Calculated properties

crystal, symmetry, system, method, remark, result
amorphous InGaZnO_x (In/Ga/Zn molar ratio 4/1/1), -, "In atom (bonded to 4 O; to 6 O without the defect; 2.55 Å from the defect) at an O vacancy with one H 4.1 Å away (charge -1; as H on metal; the missing O was bonded to 3 In and 1 Ga; the metals nearest to the vacant site are In at 1.6 Å, In at 1.7 Å, In at 2.5 Å, In at 3.3 Å and In at 3.4 Å)", DFT (r2SCAN), "not checked against measurements; a learned potential made the glass; it may ionize in a larger cell; metals trap two of the electrons, and in HSE06 such forms are almost never as stable as charge +1; without the cell's charged background, about 0.2 eV higher per unit of positive charge; with the core hole its sign may differ", "In 1s binding energy shift in the initial-state approximation, relative to the In mean in the pristine film 0.09 eV; initial-state chemical shift of the In 1s XPS binding energy from the same atom's defect-free value 0.17 eV"
bare (11-20) face of AlN, -, "neutral Sb atom on N's site, computational cell spanning 1.07 nm^2", r²SCAN+rVV10, "includes a rearrangement of the surface; its k-points omit Γ, so the gap may be too wide", calculated gap of the thin slab with its surface states (with Sb in the third atomic layer) 2.61 eV; calculated gap of the thin slab with its surface states (with Sb in the fourth atomic layer) 2.65 eV
an extra Ag atom in amorphous HfSiO4, -, Fermi level at mid-gap, r²SCAN+rVV10 on r²SCAN geometries, not checked against measurements; a learned potential made the glass, preferred charge state 1 e
scandium and hydrogen co-doped monoclinic ZrO2 (P21/c) with cation-site and anion-site dopant fractions of 6.25% and 3.12% respectively, -, "zero external stress, random alloy modelled by one Zr30Sc2O62H2 SQS", HSE06 on r²SCAN+rVV10 geometries, not checked against measurements, "highest occupied level relative to that of the polar Pca2_1 phase, aligned at the anions -0.09 eV; conduction band minimum relative to that of the polar Pca21 phase (aligned at the anions) -0.15 eV"
gaseous MnO2Cl, -, name: chlorodioxomanganese, G0W0@ωB97X-D3(BJ)//ωB97X-D3(BJ), not checked against measurements; a ground state's spin is unsure, "EB of occupied level 19 (numbered from the HOMO, degenerate levels grouped) 16.4 eV; EB of occupied level 20 (numbered from the HOMO, degenerate levels grouped) 25.3 eV; EB of occupied level 21 (numbered from the HOMO, degenerate levels grouped) 29.5 eV; EB of occupied level 22 (numbered from the HOMO, degenerate levels grouped) 30.2 eV"
amorphous InGaZnO_x (In/Ga/Zn molar ratio 1/3/6), -, "O atom (bonded to 2 In and 2 Zn; 3.15 Å from the defect) at two interstitial H from a split H2 (charge 0; as one H on metal and a hydroxyl; the metals nearest to either H are Zn at 1.7 Å, Zn at 1.8 Å, Ga at 2.3 Å, Zn at 2.5 Å and In at 2.7 Å)", DFT (r2SCAN), such values missed their lab check; a learned potential made the glass, ¹⁷O QCC (C_Q) 4.24 MHz; electric field gradient asymmetry parameter 0.82
Si, Fd-3m, "interstitial Ni at the perfect screw dislocation, Burgers vector 1/2⟨110⟩, line along ⟨110⟩, core structure: glide set, reconstructed with a double period, one defect per 15.4 Å of line", DFT (r2SCAN), -, "dNN(Ni) at the dislocation core, q = 0 2.24 Å; Löwdin Q(Ni), core site, charge state 0 0.52 e; distance from the dislocation core center to the most stable site, q = 0 1.8 Å; Voronoi excess volume, before segregation, of its most favourable core site at charge 0 3.8 %"
"Hf0.5Zr0.5O2:Sr (Pca2₁, 3.12% cation-site substitution, 1.56% of O sites vacant for charge balance)", -, "(001) thin film, +3% epitaxial strain, one Zr16Hf15SrO63 SQS supercell, lowest unconstrained path found for ferroelectric switching of 32 f.u.", HSE06 on r²SCAN+rVV10 geometries, not checked against measurements; the path passes a structure below both polar states; its saddle is one of uniform reversal, energy barrier for polarization reversal 2.9 meV per formula unit
CF2 on bare TiO2 anatase (001), -, "coverage 0.78 per nm², reacted: split into CF (on O and Ti) and F (on Ti), 1 C-F bond opened", r²SCAN+rVV10, "not checked against measurements; the real surface's reconstruction is left out; the surface is metastable, as it has a lower form; other products may be lower", "reactive chemisorption energy, gas-phase reference (negative = exothermic) -3.68 eV"
h-boron nitride, -, "O_N–V_B pair, at the measured lattice, charge -1, spin 1/2, about C2v symmetry, nucleus: O with 2 B at 1.36 to 1.37 Å, part of the defect, 2.71 Å from the atom with the most spin", PBEsol on HSE06 geometries, -, ¹⁷O isotropic hyperfine coupling constant 4.16 MHz; anisotropic ¹⁷O hyperfine coupling constant b (A∥ = a + 2b) 0.30 MHz; oxygen-17 quadrupole coupling constant (QCC) 5.83 MHz; spin density integrated over the atom's Voronoi cell 0.002 electrons
3C-silicon carbide, -, "F_C defect, net spin moment: 1 μB for charge +2, 0 μB for charge +1", DFT (r2SCAN), such values missed their lab check, "relaxation energy in charge state +2, from the equilibrium geometry of charge state +1 0.95 eV; relaxation energy in charge state +1, from the equilibrium geometry of charge state +2 0.33 eV"
S at the coincidence interface of Ru(0001) with Ti(0001), -, "one solute atom per 1.01 nm², matched at 16:13 surface cells, rotated by 13.9°, Ti strained by 2.2% and 2.2%", DFT (PBEsol), "not checked against measurements; an idealized interface, with no sites tried inside the Ti", "solute binding energy at the most stable site relative to a substitutional site in bulk Ru, negative if bound -3.11 eV"